{"compound": "RhAl", "space_group": "Pm-3m, no. 221", "system": "on the lattice of NiAl", "method": "DFT (PBE)", "mean NN distance [Å]": 2.506, "mean distance between the rhodium site and the 8 closest atoms [Å]": 2.506}
{"compound": "K2La2Sb2O", "space_group": "Imm2, no. 44", "method": "MACE-MPA-0 (machine-learned potential)", "ΔHf [eV/atom]": -1.35}